{"formula": "palladium nickel antimonide (PdNiSb)", "sg": "F4̄3m", "xc": "MACE-MPA-0 (machine-learned potential)", "elastic constant C11 [GPa]": 133.4, "elastic constant C12 [GPa]": 100.5, "elastic constant C44 [GPa]": -6.28}
{"formula": "intermetallic V₃Cu₂", "sg": "I4/mmm", "xc": "HSE06", "energy of formation [eV per atom]": 0.04}